{"formula": "beta-Ga2O3", "sg": "C2/m", "case": "H in an interstitial position, charge +1, Cs symmetry, local vibrational mode: the 2nd highest of 3, a bend or wag of H across its bond to O", "xc": "HSE06 at r²SCAN's lattice", "harmonic frequency [cm⁻¹]": 1423}
{"formula": "the first transition state in the aqueous cleavage of the Si-H bond of Si(SiH3)(OH)2-H (a cluster model of silicon) by HF", "case": "3 further explicit waters, etchant at 1 mol/L, associative path; at this point: Si-F forms and H transfer", "xc": "B3LYP-D4/C-PCM", "internuclear distance of the scissile Si–H bond to the leaving group [angstrom]": 1.475, "imaginary frequency magnitude [cm⁻¹]": 139, "internuclear distance of the nascent Si–F bond [angstrom]": 2.204, "angle of the bond being formed to the leaving-group bond [deg]": 78}